crystal; system; method; remark; result
Si(100) 2×1 with both atoms of every dimer bearing one F; "etch step (*Ge)2(*GeF)SiF + HF(g) → (*Ge)2SiF2 + *GeHF (HF breaking the Si-Ge dimer bond; Ge in place of three of the site's Si neighbours), simulation cell with a 1.18 nm² cross-section parallel to the surface"; r2SCAN+rVV10; not checked against measurements; "adsorption energy E_ads prior to reaction, with negative values for exothermic adsorption -0.49 eV; reaction energy with the separated reactants as the zero of energy -1.69 eV"
α-cristobalite SiO2(101) with 4.9 ≡Si-OH per nm² (one OH per surface Si bearing it); etch step (*O)3Si(OH) + SF4(g) → (*O)3SiF + SF3(OH)(g) (SF4 replacing OH), simulation cell with a 1.63 nm² cross-section parallel to the surface; ωB97M-V//r2SCAN+rVV10 with a CCSD(T) cluster correction; not checked against measurements; "adsorption energy E_ads prior to reaction, with negative values for exothermic adsorption -0.45 eV; energy change of reaction, separated reactants to products after desorption -0.55 eV; reaction energy before product desorption, relative to the separated reactants -0.52 eV; desorption energy of the gaseous reaction product -0.03 eV"